Computed values

Calculations on the point defect V_Zn (q = 0) (next to 3 Se and 1 Te) in Cd5Zn3Se2Te6 (space group R3m) (48-atom host supercell, chemical potentials taken from the elemental phases) with LDA (remark: doubtful: it includes the strain energy of another functional's geometry) yield a formation energy E_f of 2.39 eV. With r2SCAN, we obtain for Sc5Co2 (space group C2/c) a calculated electronic band gap of 0.00 eV. Calculations on Mo substituting for Nb in VTa2NbC4 (space group R-3m) (1 in 4) with PBEsol yield an electronic DOS in a window of about ±0.4 eV centered on the Fermi energy of 0.380 states/eV per atom. With r2SCAN, we obtain for Ag3Te (space group P63/mmc) an electronic DOS in a window of about ±0.2 eV centered on the Fermi energy of 0.149 states/eV per atom. With r2SCAN, we obtain for BaYbLuNiO5 (space group Imm2) (remark: 4f moments left out) a largest single-site spin moment (m_max) of 1.641 Bohr magnetons and a mixing energy relative to BaYb2NiO5 and BaLu2NiO5 in the Immm structure of -0.043 meV atom⁻¹. Calculations on scandium sesquiselenide (Sc2Se3) (space group P21/m) with HSE06 yield a formation enthalpy of -1.93 eV atom⁻¹. Calculations on the point defect Ga_Hg (site 3 of 3) in Cd5Hg3Te8 (space group Cm) (1-in-9 replacement) with HSE06 (remark: doubtful) yield a calculated largest energy gap near the Fermi level of 0.276 eV. Calculations on a (001) slab of protactinium(IV) chloride (PaCl4) (space group I41/amd) (13.1-Å-thick slab) with PET-OMat-S (machine-learned potential) yield a surface energy per unit area of 0.06 J m-2.